DFT results

r2SCAN-D4//ωB97X-D3(BJ) predicts that gaseous AlOF2 (name: difluorooxoaluminium) (remark: not checked against measurements) has a vertical ionization energy of 12.62 eV, an IP_ad of 12.04 eV, a vertical first electron affinity of 2.87 eV, an electron affinity E(optimized neutral) − E(optimized anion) of 3.30 eV and an anion VDE of 3.73 eV.
PBE0-D3(BJ)//ωB97X-D3(BJ) predicts that gaseous B(OH)3 (name: trihydroxyborane) (remark: not checked against measurements) has a vertical ionization energy of 11.95 eV and an IP_ad of 11.37 eV.
PBE0-D3(BJ)//ωB97X-D3(BJ) predicts that gaseous InH(NH2)2 (name: diamidohydridoindium) (remark: not checked against measurements) has a vertical ionization energy of 8.57 eV, an IP_ad of 8.29 eV, an electron affinity E(optimized neutral) − E(optimized anion) of 0.35 eV and an anion VDE of 1.12 eV.
PBE0-D3(BJ)//ωB97X-D3(BJ) gives gaseous ZnH(hmds) (name: (bis(trimethylsilyl)amido)hydridozinc) (remark: not checked against measurements) a vertical ionization energy of 8.23 eV and an IP_ad of 7.85 eV.
PBE0-D3(BJ)//ωB97X-D3(BJ) predicts that gaseous RhMeF (name: fluoro(methyl)rhodium) (remark: not checked against measurements) has a vertical ionization energy of 8.97 eV, an IP_ad of 8.82 eV, a vertical first electron affinity of 1.29 eV, an electron affinity E(optimized neutral) − E(optimized anion) of 1.95 eV and an anion VDE of 2.27 eV.
B2GP-PLYP-D3(BJ)//ωB97X-D3(BJ) predicts that gaseous HfCl2(OH)2 (name: dichlorodihydroxohafnium) (remark: not checked against measurements) has a vertical ionization energy of 11.26 eV, an IP_ad of 10.68 eV, an electron affinity E(optimized neutral) − E(optimized anion) of 0.16 eV and an anion VDE of 2.07 eV.
CCSD(T)//ωB97X-D3(BJ) gives gaseous Ti(NH2)4 (name: tetraamidotitanium) (remark: not checked against measurements) a vertical ionization energy of 9.00 eV, an IP_ad of 8.14 eV, an electron affinity E(optimized neutral) − E(optimized anion) of 0.13 eV and an anion VDE of 0.69 eV.
B2GP-PLYP-D3(BJ)//ωB97X-D3(BJ) gives gaseous BiMe2 (name: dimethylbismuth) (remark: not checked against measurements) a vertical ionization energy of 7.16 eV, a vertical first electron affinity of 0.74 eV, an electron affinity E(optimized neutral) − E(optimized anion) of 0.86 eV and an anion VDE of 0.83 eV.
r2SCAN-D4//ωB97X-D3(BJ) gives gaseous Ir(OH) (name: hydroxoiridium) (remark: not checked against measurements; not a one-electron transition, so may not be a spectrum's first strong band) a vertical ionization energy of 8.77 eV and a vertical first electron affinity of 1.33 eV.
r2SCAN-D4//ωB97X-D3(BJ) predicts that gaseous Ga(OH2) (name: aquagallium) (remark: not checked against measurements) has a vertical ionization energy of 5.37 eV, an IP_ad of 5.27 eV, an adiabatic electron affinity (AEA) with the anion as a loose complex of fragments of 0.58 eV and a vertical detachment energy of the anion (weakly bound fragments) of 0.78 eV.
PBE0-D3(BJ)//ωB97X-D3(BJ) predicts that gaseous NiCl2(NCMe) (name: (acetonitrile)dichloronickel) (remark: not checked against measurements) has a vertical ionization energy of 9.54 eV, an IP_ad of 9.27 eV, a vertical first electron affinity of 1.77 eV, an adiabatic electron affinity (AEA) with the anion as a loose complex of fragments of 2.38 eV and a vertical detachment energy of the anion (weakly bound fragments) of 3.44 eV.
PBE0-D3(BJ)//ωB97X-D3(BJ) gives gaseous SiMe3 (name: trimethylsilyl radical) (remark: not checked against measurements) a vertical ionization energy of 7.30 eV, an IP_ad of 6.24 eV, a vertical first electron affinity of 0.17 eV and an anion VDE of 1.26 eV.